Simulation summary

crystal, method, valence offset (film less substrate) [eV], conduction offset (film less substrate) [eV]
Pmc21 AlGaN2(100) [wurtzite (11-20)]/I-42m Cu2ZnGeS4(001), r2SCAN+rVV10 with HSE06 band edges, -0.81, 1.91